{"compound": "TiNiCuAl", "space_group": "F4̄3m", "system": "(001) biaxial strain, ε = -1%", "method": "SCAN+rVV10", "calculated Eg [eV]": 0.00}